Q: What does RPBE//rev-vdW-DF2 give for HI adsorbed on Si-terminated Mo3Si(110) precovered with 6.7 I per nm² (1.35 nm² cell) (remark: the same calculation in rev-vdW-DF2 missed its lab check on clean surfaces)?
A: The adsorption energy (negative if bound) is 0.05 eV.

Q: What does optB88-vdW//rev-vdW-DF2 give for CH3* on PhEt-covered Mo(321) (1.2 PhEt nm⁻²) (1.67 nm² cell, PhEt: ethylbenzene) (remark: the same calculation in rev-vdW-DF2 missed its lab check on clean surfaces)?
A: The adsorption energy (negative if bound) is -2.75 eV.

Q: What does r2SCAN+rVV10 give for adsorbed acacH (enol) on the bare NiO(100) surface (coverage 0.73 per nm², intact) (remark: not checked against measurements; no Hubbard U)?
A: The adsorption energy (negative if bound) is -1.27 eV.

Task: estimate the ωB97M-V//r2SCAN+rVV10 result for N2 on an isolated monolayer of WS2 (coverage 0.72 per nm², intact) (remark: not checked against measurements).
Answer: adsorption energy (negative if bound) -0.11 eV

Task: estimate the HSE06-D3//r2SCAN+rVV10 result for acetylacetone (enol) adsorbed on bare Si(111), with adatoms and rest atoms (2×2) (coverage 0.65 per nm², intact) (remark: the same calculation in r2SCAN+rVV10 missed its lab check; at best metastable, as a reacted form is lower in r2SCAN+rVV10).
Answer: adsorption energy (negative if bound) -2.15 eV

Task: estimate the RPBE-D3//r2SCAN+rVV10 result for iPrOH adsorbed on fluorinated wurtzite ZnO(10-10), with 11.9 F per nm² (coverage 0.75 per nm², intact) (remark: not checked against measurements; the surface is metastable, as it has a lower form; a bond of the surface opens).
Answer: adsorption energy (negative if bound) -1.06 eV

Task: estimate the rev-vdW-DF2 result for HI adsorbate on RuSi(110) in the CsCl structure, terminated by both Ru and Si, carrying 5.1 preadsorbed I per nm² (0.97 nm² cell) (remark: this method missed its lab check on clean surfaces).
Answer: adsorption energy (negative if bound) -0.48 eV and change in adsorption energy from the clean surface (positive if weaker) 0.09 eV

Task: estimate the r2SCAN+rVV10//rev-vdW-DF2 result for atomic Cl adsorbed on Ni/Si-terminated NiSi(111) precovered with 0.6 iPr-dad per nm² (1.54 nm² cell, iPr-dad: 1,4-diisopropyl-1,4-diazabutadiene) (remark: the same calculation in rev-vdW-DF2 missed its lab check on clean surfaces).
Answer: adsorption energy (negative if bound) -4.05 eV

Q: What does optB88-vdW//rev-vdW-DF2 give for Al(N(CH3)2)3 adsorbed on Al-terminated θ-CuAl2(001) precovered with 21.9 Cu per nm² (1.83 nm² cell) (remark: the same calculation in rev-vdW-DF2 missed its lab check on clean surfaces; the surface itself rearranges; the layer has a lower arrangement that the search missed; the layer is metastable)?
A: The adsorption energy (negative if bound) is -3.06 eV and the change in adsorption energy from the clean surface (positive if weaker) is -0.27 eV.

Task: estimate the optB88-vdW//rev-vdW-DF2 result for Al(C2H5)3 adsorbed at Al/Ni-terminated NiAl(110) with 1.2 nm⁻² of pre-adsorbed iPr-amd (1.64 nm² cell, iPr-amd: N,N'-diisopropylacetamidinate) (remark: the same calculation in rev-vdW-DF2 missed its lab check on clean surfaces; the layer rearranges into a higher form than its reference, and a lower one may exist).
Answer: adsorption energy (negative if bound) -0.85 eV

Task: estimate the rev-vdW-DF2 result for Al(CH3CH(CH2)CH3)2(iPr-amd) adsorbed on Al/Cu-terminated η2-CuAl(001) (axes b < c < a) (iPr-amd: N,N'-diisopropylacetamidinate) (remark: this method missed its lab check; some starts fell apart, so it may be short-lived).
Answer: adsorption energy (negative if bound) -1.36 eV and formation energy (against Al(s), CH4(g), NH3(g) and H2(g)) 9.14 eV

Q: What does r2SCAN+rVV10 give for hexafluoroacetylacetone (enol) adsorbed on bare GaN(10-10) (coverage 1.01 per nm², intact) (remark: not checked against measurements; at best metastable, as a reacted form is lower in r2SCAN+rVV10)?
A: The adsorption energy (negative if bound) is -2.80 eV.

Task: estimate the rev-vdW-DF2 result for O3 adsorbed on PF3-precovered Rh(111) with 3.0 PF3 per nm² (1.01 nm² cell) (remark: this method missed its lab check on clean surfaces; an adsorbed state may be short-lived; only a state on top of the layer, and a chemisorbed one may have been missed; it may split as it lands).
Answer: adsorption energy (negative if bound) -0.16 eV

Task: estimate the rev-vdW-DF2 result for Si2H6(ads) on NbSi2(10-12) (Si-term., 7.8 CH3O/nm² preadsorbed) (1.53 nm² cell) (remark: this method missed its lab check on clean surfaces; the surface itself rearranges; an adsorbed state may be short-lived; it may split as it lands).
Answer: adsorption energy (negative if bound) -0.28 eV

Q: What does optB88-vdW//rev-vdW-DF2 give for PF3 adsorbed on Al/Ru-terminated RuAl(110) (remark: the same calculation in rev-vdW-DF2 missed its lab check)?
A: The adsorption energy (negative if bound) is -2.02 eV and the formation energy (against HF(g), PH3(g) and H2(g)) is -3.56 eV.

Task: estimate the r2SCAN+rVV10 result for C2H6 adsorption on fluorinated bixbyite Y2O3(111), bridging F coverage 3.1 nm⁻² (coverage 0.52 per nm², intact) (remark: not checked against measurements).
Answer: adsorption energy (negative if bound) -0.47 eV

Q: What does r2SCAN+rVV10 give for GaMe3 adsorbed on AlN(10-10), with one F on each top Al and one H on each top N (coverage 1.08 per nm², intact) (remark: not checked against measurements)?
A: The adsorption energy (negative if bound) is -0.74 eV.

Q: What does rev-vdW-DF2 give for CF4 on the Ti-ended clean TiN(111) slab (coverage 1.08 per nm², intact) (remark: the same calculation in r2SCAN+rVV10 missed its lab check)?
A: The adsorption energy (negative if bound) is -0.12 eV.

Q: What does HSE06-D3//r2SCAN+rVV10 give for O2/Ge(111):H, with each top-layer Ge bonded to a single H (coverage 0.80 per nm², intact) (remark: not checked against measurements; at best metastable, as a reacted form is lower in r2SCAN+rVV10)?
A: The adsorption energy (negative if bound) is -0.08 eV.

Task: estimate the HSE06-D3//r2SCAN+rVV10 result for adsorption of SiH3(NiPr2) on bare hexagonal La2O3(0001) (coverage 0.83 per nm², intact) (remark: not checked against measurements).
Answer: adsorption energy (negative if bound) -1.59 eV

Task: estimate the r2SCAN+rVV10//rev-vdW-DF2 result for HCl on Si-terminated tetragonal WSi2(112) in the presence of preadsorbed chlorine (8.0 × 10¹⁴ atoms/cm²) (1.24 nm² cell) (remark: the same calculation in rev-vdW-DF2 missed its lab check on clean surfaces; the surface itself rearranges; the layer rearranges into a lower form than its reference; the layer has a lower arrangement that the search missed; may include a further rebuilding of the surface).
Answer: adsorption energy (negative if bound) -0.24 eV and change in adsorption energy from the clean surface (positive if weaker) 0.05 eV

Task: estimate the HSE06-D3//r2SCAN+rVV10 result for EtSH adsorbed on chlorinated α-Al2O3(0001), with 5.1 terminal Cl and 5.1 bridging OH per nm² (coverage 0.73 per nm², intact) (remark: not checked against measurements).
Answer: adsorption energy (negative if bound) -0.69 eV

Q: What does rev-vdW-DF2//r2SCAN+rVV10 give for AsH3 on the bare In0.5Ga0.5As(110) surface (coverage 0.69 per nm², intact) (remark: the same calculation in r2SCAN+rVV10 missed its lab check; the alloy is an ordered stand-in)?
A: The adsorption energy (negative if bound) is -0.48 eV.

Task: estimate the RPBE//rev-vdW-DF2 result for SiH2I2 adsorbed on Si-terminated TaSi2(10-12) precovered with 6.5 I per nm² (1.53 nm² cell) (remark: the same calculation in rev-vdW-DF2 missed its lab check on clean surfaces; the surface itself rearranges; an adsorbed state may be short-lived; it may split as it lands; the search may have missed a lower arrangement of the layer).
Answer: adsorption energy (negative if bound) 0.16 eV

Q: What does r2SCAN+rVV10 give for EtOH adsorbed on zinc-blende ZnS(110), with one H2S for each top Zn, a third of them split into SH and H (coverage 0.82 per nm², intact) (remark: not checked against measurements)?
A: The adsorption energy (negative if bound) is -0.58 eV.

Q: What does rev-vdW-DF2 give for NO adsorbed on CH2CHCH2-precovered Ru(0001) with 2.9 CH2CHCH2 per nm² (1.02 nm² cell) (remark: this method missed its lab check on clean surfaces)?
A: The adsorption energy (negative if bound) is -3.07 eV and the change in adsorption energy from the clean surface (positive if weaker) is -0.20 eV.

Q: What does ωB97M-V//r2SCAN+rVV10 give for Ta(NtBu)(NEt2)3 adsorbed on bare rutile TiO2(110) (coverage 0.65 per nm², intact) (remark: not checked against measurements; depends on the slab's thickness; at best metastable, as a reacted form is lower in r2SCAN+rVV10)?
A: The adsorption energy (negative if bound) is -1.57 eV.

Q: What does rev-vdW-DF2 give for cyclopentadienyldicarbonylcobalt(I) on bare Pd(111) (coverage 0.95 per nm², intact) (remark: the same calculation in r2SCAN+rVV10 missed its lab check)?
A: The adsorption energy (negative if bound) is -2.51 eV.

Q: What does optB88-vdW//rev-vdW-DF2 give for atomic I on Cp-precovered Ir(111) (1.9 Cp/nm²) (1.61 nm² cell) (remark: the same calculation in rev-vdW-DF2 missed its lab check on clean surfaces; the layer has a lower arrangement that the search missed)?
A: The adsorption energy (negative if bound) is -2.84 eV.

Task: estimate the rev-vdW-DF2//r2SCAN+rVV10 result for MoF6 on the bare InP(110) surface (coverage 0.68 per nm², intact) (remark: the same calculation in r2SCAN+rVV10 missed its lab check).
Answer: adsorption energy (negative if bound) -0.81 eV

Q: What does rev-vdW-DF2//r2SCAN+rVV10 give for BCl3 adsorbed on bare GaSb(110) (coverage 0.63 per nm², intact) (remark: the same calculation in r2SCAN+rVV10 missed its lab check)?
A: The adsorption energy (negative if bound) is -0.69 eV.

Task: estimate the rev-vdW-DF2 result for SiF2I2 on ZrSi2(021) (axes c < a < b), Si termination (remark: this method missed its lab check; some starts fell apart, so it may be short-lived).
Answer: adsorption energy (negative if bound) -0.61 eV and formation energy (against HF(g), SiH4(g), HI(g) and H2(g)) -4.37 eV